Computed values

When the point defect Y_Ir in IrSn [#164] (1 of 18 replaced) is calculated with HSE06, the density of states within about 0.4 eV of the Fermi level is 0.324 states/eV per atom.

When the neutral point defect S_Se (site 2 of 4) in PtSSe [#156] (36-site supercell, all Δμ = 0 relative to the elemental phases) is calculated with MACE-MPA-0 (machine-learned potential) (remark: doubtful: it includes the strain energy of another functional's geometry), the formation energy is -0.03 eV.

We ran r2SCAN on Be2ZnHgS4 [#6] and found that its mean electron effective mass is 0.30 m_e.

When a (11-20)-oriented InAlSbAs surface [#156] (t_film = 13.0 Å) is calculated with PBEsol, the ionization energy is 4.92 eV.

We ran r2SCAN on BaMg6Sn2 [#123] and found that its density of states within about 0.4 eV of the Fermi level is 0.298 states/eV per atom.

When 2H-tungsten(IV) sulfide [#194] is calculated with rVV10, the shear modulus (Hill average) is 39.15 GPa, the Young's modulus (Hill average) is 96.52 GPa, the elastic constant C11 is 226.7 GPa, the elastic constant C12 is 53.20 GPa, the elastic constant C13 is 12.98 GPa and the elastic constant C33 is 57.68 GPa. Experimentally, WS2 (P63/mmc) has a Young's modulus of 302.4 GPa (monolayer).

When a (001)-cut slab of CrAl2 (~12 Å thick) is calculated with r2SCAN, the net magnetic moment is 1.05 μB/atom.

When a (010)-oriented Ga3NPSb surface [#8] (t_film = 3.7 Å) is calculated with HISS, the calculated band gap is 2.78 eV.

We ran PET-OMAD-S (machine-learned potential) on a (11-20)-oriented ordered In0.75Al0.25Sb surface [#156] (t_film = 6.8 Å) and found that its surface energy is 0.42 J/m2.

When the neutral point defect W_Mo in ordered NbW0.5Mo0.5 [#123] (supercell size: 32 atoms) is calculated with PBEsol, the density of states within about 0.4 eV of the Fermi level is 0.644 states/eV per atom.

When Na4Ag2I5Cl [C2/m] is calculated with HSE06 (remark: doubtful: it includes the strain energy of another functional's geometry), the energy of mixing from Na2AgCl3 and Na2AgI3 in the Immm structure is 2.005 meV/atom.

We ran rev-vdW-DF2 on Hf substituting for La (next to 4 Ag, 6 La and 4 Mg) in Mg2La3Ag [C2/m] (1 in 12) and found that its density of states within about 0.4 eV of the Fermi level is 1.047 states/eV per atom.